{"formula": "monoclinic YV4O8", "sg": "P2_1/c", "case": "element: Li", "xc": "r2SCAN meta-GGA", "calculated band gap once filled with Li [eV]": 0.67}